Calculations on an O atom (bonded to 3 In and 1 Zn; 2.62 Å from the defect) at an O vacancy holding two H (charge 0; as two H on metals; the missing O was bonded to 3 In and 1 Ga; nearest metals Ga at 1.7 Å, In at 2.1 Å, In at 2.3 Å, In at 2.6 Å and Zn at 3.4 Å) in a-InGaZnO4 with r2SCAN (remark: not checked against measurements; a learned potential made the glass; with the core hole its sign may differ) yield an initial-state O 1s binding-energy shift (relative to its element's mean in the defect-free film) of 0.41 eV and an initial-state O 1s binding-energy shift (relative to the same atom without the defect) of 0.28 eV.